Simulation summary

1. BN [F-43m], Si on B's site next to interstitial H, charge +1, spin 1/2, about C3v symmetry, nucleus: N with 4 B at 1.57 Å, 3.16 Å from the atom with the most spin, mean of 3 alike: r2SCAN on HSE06 geometries (remark: this charge is never the stable one) ¹⁴N NQCC 0.24 MHz, atomic spin population (Voronoi partitioning) 0.002 electrons
2. wurtzite GaN [P63mc], S on N's site next to a vacancy of Ga, charge -1, spin 1/2, about C1 symmetry, nucleus: N with 4 Ga at 1.95 to 1.96 Å, 2.97 Å from the atom with the most spin: r2SCAN on HSE06 geometries ¹⁴N NQCC -0.08 MHz, atomic spin population (Voronoi partitioning) 0.040 electrons
3. cubic GaAs, N–H complex (N_As–H_i), charge 0, spin 1/2, about C3v symmetry, nucleus: N with 1 H at 1.04 Å and 3 Ga at 2.05 Å, part of the defect, 3.23 Å from the atom with the most spin: r2SCAN on HSE06 geometries ¹⁴N NQCC -0.07 MHz, atomic spin population (Voronoi partitioning) 0.076 electrons
4. wurtzite AlN, Mg–vacancy complex (MgAl–VN), charge -1, spin 1/2, about Cs symmetry, nucleus: N with 3 Al at 1.85 Å and 1 Mg at 2.07 Å, 4.87 Å from the atom with the most spin: r2SCAN on HSE06 geometries ¹⁴N NQCC -0.44 MHz, atomic spin population (Voronoi partitioning) 0.007 electrons